DFT results

| Compound | Space group | Case | Theory | Theoretical bandgap [eV] |
|---|---|---|---|---|
| tetragonal ordered Mg<sub>0.5</sub>Cd<sub>0.25</sub>Zn<sub>0.25</sub>O | P4/mmm, tetragonal | - | HSE03 | 1.56 |
| tetragonal ordered Sn<sub>0.1</sub>Si<sub>0.4</sub>Ge<sub>0.5</sub> | I-4, tetragonal | -1% uniaxial strain along [001] | HSE06@PBE | 0.94 |
| hexagonal PdLi | P-6m2, hexagonal | - | WC | 0.00 |
| hexagonal Zn<sub>5</sub>Sc | P6/mmm, hexagonal | on the lattice of ScNi5 | DFT (PBE) | 0.00 |